Calculated properties

Within RPBE//rev-vdW-DF2, the surface reaction SiH2F(ads) → SiH2(ads) + F(ads) on C49-TiSi2(021) with Si termination (lattice parameters a < c < b) (remark: not checked against measurements) is found to have a reaction energy (each species adsorbed separately) of 0.22 eV.

Within rev-vdW-DF2, CH2NH(ads) → CH2N(ads) + H(ads) on the Mo(321) surface (remark: not checked against measurements) is found to have a reaction energy (each species adsorbed separately) of -0.86 eV.

Within optB88-vdW//rev-vdW-DF2, the reaction Ru(dmbd)(CO)* → Ru(CO)* + dmbd* on Ru/Si-terminated CsCl-type RuSi(110) (dmbd: 2,3-dimethylbutadiene) (remark: this method puts whole depositions too far uphill) is found to have a reaction energy (each species adsorbed separately) of 1.03 eV.

Within HSE06-D3(BJ)//r2SCAN+rVV10, the reaction Si (adatom) + Ga (top layer) → Si (top layer) + Ga (adatom) (an adatom's exchange into the top layer) on clean GaAs (110) (slab model with a 1.35 nm² lateral cell) (remark: not checked against measurements) is found to have a reaction energy of -0.85 eV and a reaction energy (to the product, at the best site found) of -0.82 eV.

Within rev-vdW-DF2, the elementary step CH3C(CH)CH2* + O* → CH2C(CH)CH2* + OH* on Ru(10-15) (remark: not checked against measurements) is found to have a reaction energy (each species adsorbed separately) of -0.25 eV.

The reaction MoO2Cl2 → MoO2Cl* + Cl* at a full inhibitor layer of aniline (bound by aniline → aniline*; 1.8 per nm²) on Pt (111), bare (1.67 nm² of surface per supercell) was studied in rev-vdW-DF2//r2SCAN+rVV10 (remark: not checked against measurements), where its reaction energy (from the separated reactants to the adsorbed products) equals -1.51 eV.

The ligand transfer F* + AlCl(CH3)2 → CH3* + AlFCl(CH3), which hands CH3 to a top Sc atom (originally bonded to 5 F) on ScF3(100), fivefold site (periodic surface cell, 1.62 nm² in area) was studied in rev-vdW-DF2//r2SCAN+rVV10 (remark: not checked against measurements; the product has a lower form), where its reaction energy (from the separated reactants to the separated products) equals 1.27 eV and its desorption energy of the gaseous product equals 2.57 eV.

the reaction Mo((CH3)3CNH)((CH3)3CN)(NH)* → Mo((CH3)3CN)2(NH)* + H* on Mo/N-terminated β-Mo2N(001) was studied in optB88-vdW//rev-vdW-DF2 (remark: this method puts whole depositions too far uphill), where its reaction energy (each species adsorbed separately) equals -0.21 eV.

Within r2SCAN+rVV10//rev-vdW-DF2, F atom transfer from adsorbed TaF3 to the Si-terminated TaSi2(10-12) surface, leaving TaF2* (remark: this method puts whole depositions too far uphill) is found to have a reaction energy (each species adsorbed separately) of -0.12 eV.

the reaction CHCHCHCH* → CHCHCH* + CH* on Al-terminated θ-CuAl2(001) was studied in optB88-vdW//rev-vdW-DF2 (remark: not checked against measurements), where its reaction energy (each species adsorbed separately) equals -0.73 eV.

Within HSE06-D3(BJ)//r2SCAN+rVV10, the reaction O-H* + Hf(OtBu)4 → O-Hf(OtBu)3* + tBuOH (Hf(OtBu)4 = tetrakis(tert-butoxo)hafnium) at a full inhibitor layer of butanethiol (bound by BuSH + OH* → C4H9S* + H2O; 3.3 per nm²), less one molecule per cell, on amorphous HfO2 with 6.7 OH per 100 Å² of surface (1.19 nm² of surface per supercell) (remark: not checked against measurements; one patch of a glass that a learned potential made) is found to have a reaction energy (from the separated reactants to the adsorbed products) of -1.00 eV.

the formation of 2 SiH3* from Si2H6* on the Si termination of TiSi(210) (cell axes ordered b < c < a) was studied in RPBE//rev-vdW-DF2 (remark: not checked against measurements; an adsorbate has partly split), where its reaction energy (each species adsorbed separately) equals -0.02 eV.

The reaction HfCp(OMe)3 → Hf(C5H5)(OMe)2* + OMe* (HfCp(OMe)3 = (cyclopentadienyl)trimethoxohafnium) at a full inhibitor layer of (dimethylamino)trimethylsilane (bound by SiMe3(NMe2) → SiC5H14N* + ½ H2; 2.0 per nm²) on W (110), bare (1.48 nm² of surface per supercell) was studied in r2SCAN+rVV10 (remark: not checked against measurements; a product has no bond to the surface, and might desorb; the inhibitors move aside, over an unknown barrier), where its reaction energy (from the separated reactants to the adsorbed products) equals 0.68 eV.

the reaction CoCl2* + H* → CoCl* + HCl* on Co/Si-terminated CoSi(100) was studied in RPBE//rev-vdW-DF2 (remark: this method puts whole depositions too far uphill), where its reaction energy (each species adsorbed separately) equals 1.17 eV.

The reaction N-H* + MoCl5 → N-MoCl4* + HCl at a full inhibitor layer of acetic acid (bound by AcOH + NH2* → C2H3O2* + NH3; 4.3 per nm²), less one molecule per cell, on amorphous Si3N4 film surface with NH2 and NH site densities of 4.3 and 4.3 nm⁻², respectively (1.16 nm² of surface per supercell) was studied in rev-vdW-DF2//r2SCAN+rVV10 (remark: not checked against measurements; its edge-sharing tetrahedra may be unusually reactive; one patch of a glass that a learned potential made; the slab has a lower form), where its reaction energy (from the separated reactants to the separated products) equals -0.42 eV.

Within rev-vdW-DF2//r2SCAN+rVV10, the etch step (*Si)2(*SiF)Si• + SF6(g) → (*Si)2(*SiF)SiF + SF5(g) (the dangling bond taking F from SF6) on (2×1)-reconstructed Si(100) carrying one F on every dimer atom (periodic surface cell, 1.18 nm² in area) (remark: not checked against measurements; its electronic state is in doubt) is found to have a reaction energy (from the separated reactants to the adsorbed products, before desorption) of -1.74 eV and a desorption energy of the gaseous product of 0.23 eV.

the dissociation AlH(acac)* → AlH* + acac* on the Al/Ir-terminated IrAl(110) surface (acac: acetylacetonate) was studied in RPBE//rev-vdW-DF2 (remark: this method puts whole depositions too far uphill; a bond is so stretched that an adsorbate may be little more than its pieces), where its reaction energy (each species adsorbed separately) equals 2.38 eV.

The etch step HF(g) → F (on 1 Ru) + H (on 1 O) (HF splitting its H-F bond, starting over Ru and O) on unpassivated RuO2(110) surface (periodic surface cell, 1.18 nm² in area) was studied in r2SCAN+rVV10 (remark: not checked against measurements; r2SCAN+rVV10's magnetism here may be an artefact), where its reaction energy (from the separated reactants to the product) equals -1.83 eV.

the elementary step CH3CH(CH3)NC(CH3)(O)NCH(CH3)CH3* + * → CH3CH(CH3)NC(CH3)O* + CH3CH(CH3)N* on Cu(111) was studied in rev-vdW-DF2 (remark: not checked against measurements), where its reaction energy (each species adsorbed separately) equals -1.89 eV.

Within r2SCAN+rVV10//rev-vdW-DF2, the reaction Al(C2H5)3Cl* + TiCpCl2* → Ti(C2H5)CpCl2* + Al(C2H5)2Cl* on Al-terminated γ-TiAl(110) (remark: this method puts whole depositions too far uphill; the energy of spin polarization is rev-vdW-DF2's; the slab's lower magnetic state isn't used) is found to have a reaction energy (each species adsorbed separately) of 0.02 eV.

Within RPBE//rev-vdW-DF2, Al(C2H5)3Cl* → Al(C2H5)2Cl* + C2H5* on Al/Sc-terminated Al3Sc(111) (remark: this method puts whole depositions too far uphill) is found to have a reaction energy (each species adsorbed separately) of -0.46 eV.

Within rev-vdW-DF2//r2SCAN+rVV10, the reaction Ru(PhEt)(Et-chd·H)* + H2 → Ru(Et-chd·H)(H2)* + PhEt (with the co-reactant's H-H bond parted) on a-TiO2 with 4.1 OH groups per nm² after chemisorption of Ru(PhEt)(Et-chd) at a surface O-H site to form O-Ru(PhEt)(Et-chd·H)* (1.46 nm² of surface per supercell) (remark: not checked against measurements; one patch of a glass that a learned potential made; the precursor's own reaction is doubtful) is found to have a reaction energy (from the separated reactants to the separated products) of 0.95 eV.

the reaction OH* → H* + O* on Co(0001) was studied in rev-vdW-DF2 (remark: not checked against measurements), where its reaction energy (each species adsorbed separately) equals -0.31 eV.

the reaction BO* → B* + O* on Ir(211) was studied in rev-vdW-DF2 (remark: not checked against measurements), where its reaction energy (each species adsorbed separately) equals 0.23 eV.

The etch step ClF3(g) → Cl (on 1 Al) + 2 F (each on 1 Al) + F (on 2 Al) (ClF3 breaking its Cl-F bond) on uncovered Al(111) surface (periodic surface cell, 1.10 nm² in area) was studied in r2SCAN+rVV10 (remark: not checked against measurements), where its reaction energy (from the separated reactants to the product) equals -12.34 eV.

Within r2SCAN+rVV10, the etch step HCl(g) → Cl (on 3 Ta) + H (on 3 Ta) (HCl breaking its H-Cl bond) on bare Ta(110) (1.23 nm² cell) (remark: not checked against measurements) is found to have a reaction energy (from the separated reactants to the product) of -3.92 eV.

Within HSE06-D3(BJ)//r2SCAN+rVV10, the reaction Cl* + SiMe3(NMe2) → NMe2* + SiMe3Cl (SiMe3(NMe2) = (dimethylamino)trimethylsilane) on SiO2(101) (α-cristobalite, 4.9 surface Cl/nm²) (1.63 nm² of surface per supercell) (remark: not checked against measurements) is found to have a reaction energy (from the separated reactants to the adsorbed products) of -0.72 eV, a reaction energy (from the separated reactants to the separated products) of -0.40 eV, a reaction energy (from the separated reactants to the separated products, with the surface annealed) of -0.50 eV and a desorption energy of the gaseous product of 0.31 eV.

AlCl3(a) → AlCl2(a) + Cl(a) on NiAl(110)-Al/Ni was studied in r2SCAN+rVV10//rev-vdW-DF2 (remark: this method puts whole depositions too far uphill), where its reaction energy (each species adsorbed separately) equals 0.15 eV.

The reaction C5H13O3Si* + H* → C5H14O3Si at a full inhibitor layer of trimethoxy(propyl)silane (bound by Si(nPr)(OMe)3 + H* → SiC5H13O2* + CH4O; 1.6 per nm²) on amorphous Ta2O5 with 4.7 OH per 100 Å² of surface (1.27 nm² of surface per supercell) was studied in HSE06-D3(BJ)//r2SCAN+rVV10 (remark: r2SCAN+rVV10 missed its lab check on layers' densities and losses; one patch of a glass that a learned potential made; other bonds change too; the slab has a lower form), where its reaction energy (to the adsorbed products) equals 0.56 eV, its reaction energy (to the separated products) equals 2.55 eV and its desorption energy of the gaseous product equals 1.99 eV.

the reaction cyclo[CH(Si)CHCHCHCH]* → (Cp)* + Si* on Si-terminated IrSi(011) (axes b < a < c) was studied in optB88-vdW//rev-vdW-DF2 (remark: not checked against measurements), where its reaction energy (each species adsorbed separately) equals 0.13 eV.

Within optB88-vdW//rev-vdW-DF2, the reaction NH3* + Cl* → NH2* + HCl* on the Al/Co-terminated CoAl(110) surface (remark: not checked against measurements) is found to have a reaction energy (each species adsorbed separately) of 1.52 eV.

the splitting of surface-bound SiH2N(C(CH3)(NCH3))(CH3) into surface-bound SiHN(C(CH3)(NCH3))(CH3) and one hydrogen adatom on the Ni-terminated (100) face of δ-phase Ni2Si (unit cell with b < a < c) was studied in RPBE//rev-vdW-DF2 (remark: not checked against measurements), where its reaction energy (each species adsorbed separately) equals -0.20 eV.